Simulation summary

Crystal; Symmetry; Functional; Shear modulus G [GPa]; Elastic modulus [GPa]
trigonal CrNi15Si24; P3m1; r2SCAN meta-GGA; 67; 178
monoclinic CdIn4Sb4Se; Cm; r²SCAN+rVV10; 20; 54
orthorhombic Y4IrCu3; Pmm2; r2SCAN meta-GGA; 25; 68
orthorhombic ZrPd6Au5; Cmmm; r2SCAN meta-GGA; 49; 133
trigonal MgBe2As2; P-3m1; r²SCAN+rVV10; 54; 132
trigonal TlZrTe2; P-3m1; r²SCAN+rVV10; 23; 58
tetragonal La2Rh2In; P4/mbm; r2SCAN meta-GGA; 26; 70
tetragonal Ca4In2N; I41/amd; r2SCAN meta-GGA; 37; 88
tetragonal ThBi2; P4/nmm; r²SCAN+rVV10; 32; 84
tetragonal Cu3NbTe4; I-42m; r²SCAN+rVV10; 12; 33
hexagonal ordered Hf0.75Zr0.125Ti0.125; P-6m2; r2SCAN meta-GGA; 57; 146
orthorhombic Ti2TaPt5; Ibam; r2SCAN meta-GGA; 82; 218
antiperovskite Ca3BiN; Pm-3m; r2SCAN meta-GGA; 52; 120
CrB-type SrSi; Cmcm; r2SCAN meta-GGA; 34; 82
tetragonal Hf5Au3; P4/mmm; r2SCAN meta-GGA; 45; 123
LuAuGe; P63mc; r2SCAN meta-GGA; 49; 127